When MnRhZrO5 (P2_1/c) is calculated with r²SCAN+U, the mass density is 6.27 g/cm³ and the energy relative to competing phases is 29 meV atom⁻¹. We ran r²SCAN+rVV10 on InSiS (R-3m) and found that its mass density is 4.15 g/cm³, its energy relative to competing phases is 136 meV atom⁻¹, its cohesive energy is 3.85 eV per atom and its density of states at the Fermi level is 0.17 per eV per atom. We ran r²SCAN on In7Ge3 (I4/mmm) and found that its mass density is 6.67 g/cm³, its energy relative to competing phases is 148 meV atom⁻¹, its cohesive energy is 2.70 eV per atom and its density of states at the Fermi level is 0.40 per eV per atom. When Fe2Au5As3 (I4/mmm) is calculated with r²SCAN+rVV10, the mass density is 12.65 g/cm³, the energy relative to competing phases is 273 meV atom⁻¹, the cohesive energy is 3.61 eV per atom and the density of states at the Fermi level is 0.28 per eV per atom. We ran r²SCAN+rVV10 on Cu2Ni3S4 (P321) and found that its mass density is 5.65 g/cm³, its energy relative to competing phases is 33 meV atom⁻¹, its cohesive energy is 4.30 eV per atom and its density of states at the Fermi level is 0.17 per eV per atom. We ran r²SCAN on LuGaO (P4/nmm) and found that its mass density is 8.12 g/cm³, its energy relative to competing phases is 116 meV atom⁻¹, its cohesive energy is 5.59 eV per atom and its density of states at the Fermi level is 0.33 per eV per atom. When KLaNiN2 (Pnma) is calculated with r²SCAN, the mass density is 4.62 g/cm³, the energy relative to competing phases is 77 meV atom⁻¹ and the cohesive energy is 4.43 eV per atom. We ran r²SCAN+rVV10 on GeTeSe (P2_1/c) and found that its mass density is 4.56 g/cm³, its energy relative to competing phases is 31 meV atom⁻¹ and its cohesive energy is 3.23 eV per atom. When GeTeSe (β) is measured, the density is 5.2 g/cm³ (after shock compression). We ran r²SCAN on MgIn2Ga (I4/mcm) and found that its mass density is 5.90 g/cm³, its cohesive energy is 2.39 eV per atom and its density of states at the Fermi level is 0.401 per eV per atom. When GaTi2SiN5 (I41/amd) is calculated with r²SCAN, the mass density is 4.72 g/cm³, the energy relative to competing phases is 112 meV atom⁻¹, the cohesive energy is 5.79 eV per atom and the density of states at the Fermi level is 0.07 per eV per atom. When V2MoO5 (Cc) is calculated with r²SCAN+U, the mass density is 5.26 g/cm³ and the energy relative to competing phases is 45 meV atom⁻¹. We ran r²SCAN+rVV10 on CuC5 (P-3m1) and found that its mass density is 3.72 g/cm³, its energy relative to competing phases is 17 meV atom⁻¹, its cohesive energy is 7.10 eV per atom and its density of states at the Fermi level is 0.06 per eV per atom. When Cu2SiO3 (C2) is calculated with r²SCAN, the mass density is 4.59 g/cm³, the energy relative to competing phases is 77 meV atom⁻¹ and the cohesive energy is 5.19 eV per atom. When Mn3FeS4 (Pmn2_1) is calculated with r²SCAN, the mass density is 3.48 g/cm³ and the cohesive energy is 4.22 eV per atom. We ran r²SCAN+U+rVV10 on molybdenum(IV) fluoride (MoF4) (C2/c) and found that its mass density is 4.35 g/cm³ and its energy relative to competing phases is 13 meV atom⁻¹. When CuV8O20 (P-1) is calculated with r²SCAN, the mass density is 3.65 g/cm³, the energy relative to competing phases is 20 meV atom⁻¹, the cohesive energy is 5.77 eV per atom and the density of states at the Fermi level is 0.29 per eV per atom. We ran r²SCAN on TiV3S4 (P-3m1) and found that its mass density is 4.32 g/cm³, its energy relative to competing phases is 43 meV atom⁻¹ and its cohesive energy is 5.17 eV per atom. We ran r²SCAN+U+rVV10 on BiNi3O6 (C2) and found that its mass density is 6.98 g/cm³ and its energy relative to competing phases is 143 meV atom⁻¹. When Zn2AuSbO6 (Pmna) is calculated with r²SCAN+rVV10, the mass density is 7.42 g/cm³, the energy relative to competing phases is 71 meV atom⁻¹ and the cohesive energy is 3.95 eV per atom. When Sc3ZrO6 (P2_1/m) is calculated with r²SCAN, the mass density is 4.83 g/cm³, the energy relative to competing phases is 70 meV atom⁻¹, the cohesive energy is 7.16 eV per atom and the density of states at the Fermi level is 0.06 per eV per atom. We ran r²SCAN on InWN3 (R-3m) and found that its mass density is 6.18 g/cm³ and its energy relative to competing phases is 129 meV atom⁻¹. We ran r²SCAN on FeSn2Ge (P4_2/mnm) and found that its mass density is 7.22 g/cm³, its energy relative to competing phases is 280 meV atom⁻¹, its cohesive energy is 3.51 eV per atom and its density of states at the Fermi level is 0.33 per eV per atom. When Ca2MoSe3 (P-1) is calculated with r²SCAN+rVV10, the mass density is 4.68 g/cm³ and the cohesive energy is 4.71 eV per atom. We ran r²SCAN+rVV10 on Fe2HfSe4 (P4122) and found that its mass density is 6.48 g/cm³, its energy relative to competing phases is 117 meV atom⁻¹ and its cohesive energy is 4.67 eV per atom. We ran r²SCAN+rVV10 on Sc2TiSnO6 (P-1) and found that its mass density is 4.75 g/cm³, its energy relative to competing phases is 23 meV atom⁻¹ and its cohesive energy is 6.63 eV per atom. We ran r²SCAN+rVV10 on Au2P7 (C2/m) (without spin polarization) and found that its mass density is 5.72 g/cm³, its cohesive energy is 3.68 eV per atom and its density of states at the Fermi level is 0.008 per eV per atom. When CuNb2F12 (P-1) is calculated with r²SCAN+U, the mass density is 3.80 g/cm³. We ran r²SCAN+rVV10 on Al4As2Se3 (Imm2) and found that its mass density is 3.81 g/cm³, its energy relative to competing phases is 9 meV atom⁻¹ and its cohesive energy is 4.06 eV per atom. We ran r²SCAN+rVV10 on AgNiPS4 (C2/m) and found that its mass density is 4.03 g/cm³, its energy relative to competing phases is 78 meV atom⁻¹ and its cohesive energy is 3.71 eV per atom. When YPd4Au7 (P-1) is calculated with r²SCAN, the mass density is 15.19 g/cm³, the energy relative to competing phases is 33 meV atom⁻¹, the cohesive energy is 4.04 eV per atom and the density of states at the Fermi level is 0.32 per eV per atom. We ran r²SCAN on SrSnO (P2_1/m) and found that its mass density is 5.64 g/cm³, its energy relative to competing phases is 218 meV atom⁻¹, its cohesive energy is 4.40 eV per atom and its density of states at the Fermi level is 0.07 per eV per atom. We ran r²SCAN on Sc3ZrO (Cm) and found that its mass density is 4.19 g/cm³, its energy relative to competing phases is 34 meV atom⁻¹, its cohesive energy is 5.38 eV per atom and its density of states at the Fermi level is 0.59 per eV per atom.